First-principles data

low-density a-InGaZnO4 model with ρ = 5.24 g·cm⁻³, O atom (bonded to 2 In and 1 Ga; 3.74 Å from the defect) at an O vacancy (charge +2; the missing O was bonded to 2 Ga and 1 Zn; nearest metals Zn at 1.7 Å, Ga at 2.6 Å, Ga at 2.8 Å, Ga at 3.6 Å and Ga at 3.7 Å)
functional: HSE06 on r2SCAN geometries
remark: such values missed their lab check; a learned potential made the glass; includes a lasting rearrangement of the glass
quadrupole coupling C_Q of ¹⁷O: 5.47 MHz